Ba3Sc2Bi4 [C2/m] was studied in r²SCAN (remark: without LO-TO splitting), where its top zone-centre optical mode equals 246 cm-1.
La2Cu6Al [P-3m1] was studied in r²SCAN, where its density of electronic states g(E) within roughly 0.4 eV on either side of the Fermi level equals 0.519 states/eV per atom.
Within HSE06, the (10-10) surface of ZrNiAuAl [P-3m1] (14.7 Å film) is found to have a calculated electronic band gap of 0.00 eV.
The (001) surface of Pt3Ge2Si2 [C2/m] (d_slab = 14.9 Å) was studied in HSE06 (remark: doubtful: it includes the strain energy of another functional's geometry), where its surface formation energy equals 1.33 J/m2.
The (0001) surface of Rh3In4 [R-3m] (d_slab = 21.7 Å) was studied in LDA (VWN), where its density of electronic states g(E) within roughly 0.2 eV on either side of the Fermi level equals 0.495 states/eV per atom.
Within r2SCAN+SOC, the (001) surface of HfTi4C2N3 [C2/m] (d_slab = 9.7 Å) is found to have a workfunction of 3.71 eV.
Within HSE06, Rb4NaAgLi2Te4 [I-42m] is found to have a formation energy per atom of -1.05 eV atom⁻¹.
The (110) surface of CaGaI3 [C2/m] (19.4 Å film) was studied in GGA-PBEsol, where its calculated electronic band gap equals 2.85 eV.
Within HSE06, a neutral Ni monovacancy in WNi2 [Immm] (supercell of 27 atoms) is found to have a density of electronic states g(E) within roughly 0.4 eV on either side of the Fermi level of 0.433 states/eV per atom.
The (110) surface of SrCuGe [I41md] (d_slab = 12.1 Å) was studied in r2SCAN+D3(BJ)-ATM, where its density of electronic states g(E) within roughly 0.2 eV on either side of the Fermi level equals 0.584 states/eV per atom.
Within GGA-PBEsol, the (11-20) surface of Sc2PAs [R-3m] (5.6 Å film) is found to have a calculated electronic band gap of 0.00 eV.
In substituting for Hg in AgCuHgSiSe4 [I-4] (1 in 4) was studied in vdW-DF2 (remark: doubtful), where its net spin magnetization integrated over the cell equals 0.017 Bohr magnetons and its largest local spin magnetic moment μ_spin equals 0.003 Bohr magnetons.
A neutral Si monovacancy in BaCoSi [P4/nmm] (supercell of 24 atoms) was studied in PBEsol+DMFT, where its maximum PM-phase persistent d-shell moment equals 0.235 Bohr magnetons and its largest instantaneous d-shell magnetic moment equals 1.377 Bohr magnetons.
The (11-20) surface of MgAs2O6 [P-31m] (9.6 Å film) was studied in LDA, where its CBM depth below vacuum equals 5.76 eV.
A neutral Ga vacancy in LaPdGaN [P4/nmm] (32-atom cell, from the pure elements) was studied in GGA-PBEsol, where its E_f equals 2.25 eV.
Neutral antisite Al on the Au sublattice (8-fold site) in Ca2Au3Zn4Al [P-4m2] (30-atom supercell, referenced to the pure elements) was studied in GGA-PBEsol (remark: doubtful), where its E_f equals 0.52 eV.
Within TM, a (001) film of Sr2TcO4 (thickness ~13 Å, Pb replacing the outermost Sr atoms) is found to have a density of electronic states g(E) within roughly 0.2 eV on either side of the Fermi level of 0.351 states/eV per atom.
Within BEEF-vdW, the (101) surface of Ba5Sr4Mg [P4/mmm] (17.2 Å film) is found to have a workfunction of 2.56 eV.
Within r²SCAN, ReFe [Pmma] is found to have a density of electronic states g(E) within roughly 0.4 eV on either side of the Fermi level of 0.938 states/eV per atom.
BaTeSe2 [P4mm] was studied in r²SCAN, where its formation energy per atom equals -1.22 eV atom⁻¹.
A neutral Rh monovacancy in TaRhCu4 [F-43m] (supercell of 24 atoms) was studied in HSE06, where its density of electronic states g(E) within roughly 0.4 eV on either side of the Fermi level equals 0.338 states/eV per atom.
Within HSE06, K2AgVSe4 [Fddd] is found to have a calculated Eg^dir of 2.047 eV.
VCu2 [Cmcm] was studied in OFR2, where its calculated electronic band gap equals 0.00 eV.
Ga substituting for Ge (next to 2 Ge and 2 Si) in Sn2Ge3Si7 [Cm] (1 in 9) was studied in r²SCAN, where its calculated largest Eg near the Fermi energy equals 0.398 eV and its calculated energy gap between occupied and unoccupied states equals 0.000 eV.